DFT results

Compound & Case & Functional & Remark & ΔBE(Ga 2p) relative to the Ga mean in the defect-free film [eV] \\
\hline
melt-quenched amorphous InGaZnO$_{4}$ (quench rate 270 K/ps) & Ga atom (neighbours O at 1.86, 1.86, 1.87, 2.16 and 2.18 Å; nearest metal In at 3.02 Å), defect-free, quenched sample 5 & r²SCAN ΔSCF & not checked against measurements; a learned potential made the glass & 0.30 \\